HSE06 predicts that S in place of Ge at the interface of Al(001) on Ge(001) (1.55×10¹⁴ per cm²) (remark: another sort of site lies lower; an idealized interface; the same calculation in r2SCAN failed its lab check) has an electron barrier change due to interface doping, Φ$_{Bn}$(doped) − Φ$_{Bn}$(clean) of -0.11 eV. HSE06 + SOC gives an InAs/GaSb heterostructure, coherently strained to (110)-oriented InAs a conduction-band edge of GaSb above that of InAs of 0.948 eV, a valence-band edge of InAs above that of GaSb of -0.629 eV, a calculated E$_{g}$(InAs) of 0.300 eV and a calculated E$_{g}$(GaSb) of 0.619 eV. In experiments on the interface of GaSb with InAs, the conduction band offset is 0.92 eV (in size) and the valence band offset is 0.5 eV (GaSb's edge is the higher). r2SCAN gives a largely disordered BeIr/a-Al$_{2}$O$_{3}$ gate stack, with 7 interfacial O atoms per nm² (remark: a learned potential made the glass; this method failed its lab check) an EWF of 4.692 eV. r2SCAN predicts that a LuPt/a-ZrO$_{2}$ gate stack (remark: a learned potential made the glass; this method failed a lab check: effective work function on HfO₂) has an EWF of 3.622 eV. r²SCAN+rVV10 predicts that orthorhombic BaAg$_{2}$ (011) on a rhombohedral Ni$_{3}$S$_{2}$ (21$\bar{3}$1) substrate has a work of separation of 1.38 J/m^2, a d$_{min}$ (film–substrate) of 2.65 Å and an interfacial contact potential of -3.00 eV. a dielectric-dependent hybrid + SOC predicts that an YGaO$_{3}$/NaTaO$_{3}$ heterostructure, coherently strained to (001)-oriented SrTiO$_{3}$ (remark: this method failed a lab check: barrier for electrons) has a conduction-band edge of NaTaO$_{3}$ above that of YGaO$_{3}$ of -1.732 eV. r²SCAN+rVV10 predicts that hexagonal LaGa$_{2}$ (10$\bar{1}$1) on a cubic LuPd (110) substrate has a work of separation of 1.93 J/m^2, a d$_{min}$ (film–substrate) of 2.58 Å and an interfacial contact potential of 0.14 eV. r²SCAN+rVV10 predicts that Sn (100)/C (110) (diamond structure) has an interface distance d$_{int}$ of 1.99 Å. r²SCAN+rVV10 predicts that cubic ZnGa$_{2}$O$_{4}$ (100) on a cubic Au (100) substrate (remark: this method missed its lab check) has a film ε$_{∞}$,zz (z along the surface normal) of 4.03. r2SCAN gives a crystalline Al$_{3}$Tc/a-ZrO$_{2}$ gate stack, with 2 interfacial O atoms per nm² (remark: a learned potential made the glass) a metal work function after separation from the dielectric of 4.319 eV and an ideal work of separation with unrelaxed surfaces of 2.652 J/m^2. r2SCAN predicts that amorphous SiO$_{2}$/largely crystalline HfO$_{2}$ with a mixed oxide layer of 50% Be and 50% Ti (remark: a learned potential made the glass) has a ΔV$_{th}$ of 0.081 V, an extra thickness of 1.770 Å and a formation energy per cation from the crystalline oxide of 0.299 eV. HSE06 + SOC predicts that Hg0.25Mg0.75Se/Hg0.25Cd0.75Se on InP(001) has a conduction-band edge of Hg$_{0.25}$Cd$_{0.75}$Se above that of Hg$_{0.25}$Mg$_{0.75}$Se of -0.780 eV, a valence-band edge of Hg$_{0.25}$Mg$_{0.75}$Se above that of Hg$_{0.25}$Cd$_{0.75}$Se of -0.544 eV, a calculated E$_{g}$(Hg$_{0.25}$Mg$_{0.75}$Se) of 2.165 eV and a calculated E$_{g}$(Hg$_{0.25}$Cd$_{0.75}$Se) of 0.841 eV. r2SCAN predicts that MoP on a β-Ga$_{2}$O$_{3}$ (001) substrate has an interfacial energy per unit area (γ$_{int}$) of 1.80 J/m^2. r2SCAN gives Ni3Al on amorphous HfO2 (remark: a learned potential made the glass) a metal work function after separation from the dielectric of 4.331 eV and an ideal work of separation with unrelaxed surfaces of 2.046 J/m^2. dielectric-dependent PBE0 predicts that the a-Hf$_{0.6}$Ga$_{0.4}$O$_{1.8}$–1L-WS$_{2}$ interface (remark: a learned potential made the glass; this method failed its lab check) has a calculated band-gap energy of the gate insulator of 5.775 eV. r²SCAN+rVV10 with HSE06 band edges gives a rhombohedral NaInSe$_{2}$ (10$\bar{1}$4)/tetragonal Ga$_{2}$Te$_{5}$ (101) stack a valence-band edge of NaInSe$_{2}$ above that of Ga$_{2}$Te$_{5}$ of -1.11 eV and a conduction-band edge of NaInSe$_{2}$ above that of Ga$_{2}$Te$_{5}$ of -0.82 eV. r²SCAN with HSE06 band edges predicts that a HfTa/a-SiO$_{2}$ gate stack (remark: a learned potential made the glass; doubtful) has a p-type SBH of 5.435 eV. r²SCAN+rVV10 gives tetragonal AlInAs$_{2}$ (001) [zincblende (100)] on a monoclinic NdS$_{2}$ (100) substrate a work of separation of 0.96 J/m^2, a d$_{min}$ (film–substrate) of 2.79 Å and an interface dipole potential of -0.26 eV. r²SCAN+rVV10 with HSE06 band edges gives tetragonal Cu$_{2}$HgSiTe$_{4}$ (110) with a tetragonal W$_{2}$B (101) overlayer (remark: this method failed a lab check: a barrier's change between two metals on one substrate) an n-type SBH of 0.27 eV and a p-type SBH of 0.42 eV. HSE06 predicts that Se in place of Si at the interface of Er3Si5(11-21) on Si(001) (1.69×10¹⁴ per cm²) (remark: another sort of site lies lower; a lone dopant may differ; an idealized interface; the same calculation in r2SCAN failed its lab check) has an n-type Schottky barrier height of 0.44 eV and a p-type Schottky barrier height of 0.71 eV. r²SCAN+rVV10 predicts that tetragonal InGaP$_{2}$ (100) [zincblende (110)] on a cubic K$_{2}$Te (110) substrate has a work of separation of 0.63 J/m^2, a d$_{min}$ (film–substrate) of 2.93 Å and an interface dipole potential of 1.71 eV. r²SCAN+rVV10 predicts that cubic ZrN (100) on an orthorhombic ScAlN$_{2}$ (010) [wurtzite (10-10)] substrate (remark: this method failed a lab check: work of separation) has a work of separation of 1.65 J/m^2. HSE06 + SOC gives an In$_{0.6875}$Ga$_{0.3125}$As$_{0.75}$Sb$_{0.25}$/InAs heterostructure, coherently strained to (001)-oriented GaSb a conduction-band edge of InAs above that of In$_{0.6875}$Ga$_{0.3125}$As$_{0.75}$Sb$_{0.25}$ of -0.082 eV, a valence-band edge of In$_{0.6875}$Ga$_{0.3125}$As$_{0.75}$Sb$_{0.25}$ above that of InAs of 0.246 eV, a calculated E$_{g}$(In$_{0.6875}$Ga$_{0.3125}$As$_{0.75}$Sb$_{0.25}$) of 0.098 eV and a calculated E$_{g}$(InAs) of 0.263 eV. r²SCAN+rVV10 with HSE06 band edges gives Pm-3m LaAlO3(110) on Ia-3 Dy2O3(110) (remark: 4f levels left out) a valence-band edge of LaAlO$_{3}$ above that of Dy$_{2}$O$_{3}$ of -0.25 eV and a conduction-band edge of LaAlO$_{3}$ above that of Dy$_{2}$O$_{3}$ of -0.87 eV.